First-principles data

Q: What does a search for hops corrected in HSE06 (with a learned potential, which alone relaxed some or all structures) give for SrCa2N2 (space group C2/m) (ion: Ca, by: vacancy, directions: 1)?
A: The activation energy for calcium migration by the vacancy mechanism along the most favourable path, calculated with HSE06 is 0.54 eV.

Task: estimate the r2SCAN meta-GGA result for a (10-11)-oriented surface of B2 N2 Sn1 Zr4 (space group P3m1, No. 156).
Answer: surface energy 2.1 J m⁻²

Task: estimate the r2SCAN meta-GGA result for Nb5 Pb1 Rb1 Sn4 Ti10 Tl2 (space group C2/m, No. 12).
Answer: density ρ 7.34 g/cm3, energy relative to competing phases 50 meV/atom, atomisation energy per atom 4.59 eV atom⁻¹ and density of states at the Fermi energy 0.86 per eV per atom

Task: estimate the HSE06 hybrid DFT result for LuTiO3 (space group R-3).
Answer: calculated smallest valence-to-conduction band separation at the same k-point 2.61 eV

Task: estimate the r2SCAN meta-GGA result for neodymium aluminum oxide (NdAlO3) (space group Cmcm, No. 63) (remark: 4f moments left out).
Answer: magnetic moment per atom 0.0 μ_B/atom

Task: estimate the r2SCAN meta-GGA result for As4 Be2 Ge1 Si1 (space group I-4, No. 82).
Answer: volume 19 Å^3/atom

Q: What does r2SCAN meta-GGA give for H1 Y8 (space group P3m1, No. 156) (NM calculation)?
A: The volume is 30 Å^3/atom.

Task: estimate the r2SCAN meta-GGA result for Cs4BaCl6 (space group R-3c).
Answer: volume 40 Å^3/atom

Task: estimate the r2SCAN+rVV10 result for Ga2 Mg1 Se2 Te2 (space group C2, No. 5).
Answer: enthalpy of formation -0.7 eV atom⁻¹

Q: What does r2SCAN meta-GGA give for HfTaB4 (space group Immm)?
A: The density ρ is 11.79 g/cm3, the energy relative to competing phases is 23 meV/atom, the atomisation energy per atom is 7.40 eV atom⁻¹ and the density of states at the Fermi energy is 0.21 per eV per atom.

Task: estimate the r2SCAN+U result for O4 Ti3 (space group Pmmm, No. 47).
Answer: shear modulus 69 GPa and modulus of elasticity 183 GPa

Task: estimate the r2SCAN meta-GGA result for Mn3 N1 Ta3 (space group I4_1md, No. 109).
Answer: shear modulus 137 GPa and modulus of elasticity 323 GPa